DFT results

pristine TiN(100), reaction Ru(tmm)(CO)3 → Ru(tmm)(CO)2* + CO* (Ru(tmm)(CO)3 = tricarbonyl(trimethylenemethane)ruthenium) at a full inhibitor layer of 1,2-ethanedithiol (bound by ethanedithiol → C2H5S2* + ½ H2; 3.4 per nm²), A = 1.78 nm² per cell / r2SCAN+rVV10 (remark: not checked against measurements; an unconfirmed saddle; the reference layer relaxed to a lower form) / transition-state energy (relative to the separated reactants): 1.26 eV / shift of the transition-state energy by the inhibitor (inhibited less uninhibited surface, each at its best site): 2.03 eV
non-crystalline HfO2 with 6.7 surface OH groups per square nanometer, reaction HfCl4 → HfCl3* + Cl* at a full inhibitor layer of dichlorodimethylsilane (bound by SiMe2Cl2 + H* → SiC2H6Cl* + HCl; 3.3 per nm²), less one molecule per cell,, A = 1.19 nm² per cell / ωB97M-V//r2SCAN+rVV10 (remark: not checked against measurements; one patch of a glass that a learned potential made) / reaction energy (from the separated reactants to the adsorbed products): -1.33 eV
methylated amorphous SiO2 (a model of SiOCH), with 2.8 Si-CH3 and 1.4 OH per nm², carrying the product of O-H* + Ru(dmpd)2 → O-Ru(dmpd)* + Hdmpd, reaction Ru(dmpd)* + H2 → RuH* + Hdmpd, 1.45 nm² surface unit cell, gas-phase pressure of 10 Pa / transition-state theory on HSE06-D3(BJ)//r2SCAN+rVV10 (remark: not checked against measurements; a spin crossing wasn't calculated; one patch of a glass that a learned potential made; the precursor's own reaction is doubtful; the product can fall back, so it assumes a further step that takes 1 s; the slab may have a lower form) / log10 of the net rate per site in s⁻¹, ignoring competing reactions (150 °C): -7.5 / log10 of the net rate per site in s⁻¹, ignoring competing reactions (250 °C): -8.2 / log10 of the net rate per site in s⁻¹, ignoring competing reactions (350 °C): -8.7 / log10 of the net rate per site in s⁻¹, ignoring competing reactions (450 °C): -9.0
clean (0001) surface of ruthenium, RuO4 adsorbed on a full inhibitor layer of (dimethylamino)dimethyl(octyl)silane (bound by SiMe2(nOct)(NMe2) → SiC12H28N* + ½ H2; 1.9 per nm²), less one molecule per cell,, A = 1.57 nm² per cell / transition-state theory on r2SCAN+rVV10 (remark: not checked against measurements; the reference layer relaxed to a lower form; with estimated vibrations) / Arrhenius activation energy of molecular desorption (250 °C): 4.33 eV / log10 of the prefactor of molecular desorption in s⁻¹ (250 °C): 17.7 / log10 of the rate constant of molecular desorption in s⁻¹ (150 °C): -33.9 / log10 of the rate constant of molecular desorption in s⁻¹ (250 °C): -24.0 / log10 of the rate constant of molecular desorption in s⁻¹ (350 °C): -17.3
clean (111) surface of copper, reaction [C6H6N]* + Si(NCO)4 → NCO* + [C6H6N]Si(NCO)3 at a full inhibitor layer of aniline (bound by aniline → C6H6N* + ½ H2; 5.4 per nm²), less one molecule per cell,, 1.48 nm² surface unit cell, gas-phase pressure of 10 Pa / transition-state theory on rev-vdW-DF2//r2SCAN+rVV10 (remark: not checked against measurements; a higher saddle may lie on the way; a lower path may exist; an inhibitor lifts off the surface, over an unknown barrier; an unconfirmed saddle; its electronic state is in doubt; the true top may be higher; with estimated vibrations) / Arrhenius activation energy of the reaction from the adsorbed state (250 °C): 1.17 eV / log10 of the rate constant of the reaction from the adsorbed state in s⁻¹ (250 °C): 0.5 / log10 of the reverse rate constant in s⁻¹ (250 °C): -1.8 / log10 of the reaction probability per collision (250 °C): -14.4
clean (110) surface of tungsten, reaction Mo(MeCp)(CO)2(NO) → O* + C8H7MoNO2* (Mo(MeCp)(CO)2(NO) = dicarbonyl(methylcyclopentadienyl)(nitrosyl)molybdenum) at a full inhibitor layer of butanethiol (bound by BuSH → C4H9S* + ½ H2; 6.1 per nm²), 1.48 nm² surface unit cell, gas-phase pressure of 10 Pa / transition-state theory on r2SCAN+rVV10 (remark: not checked against measurements; a structure isn't fully relaxed; from a constrained structure, not a true saddle; the final products' energy is unknown; the inhibitors move aside, over an unknown barrier; with estimated vibrations) / log10 of the net rate per site in s⁻¹, ignoring competing reactions (150 °C): -55.6 / log10 of the net rate per site in s⁻¹, ignoring competing reactions (250 °C): -46.0 / log10 of the net rate per site in s⁻¹, ignoring competing reactions (350 °C): -39.4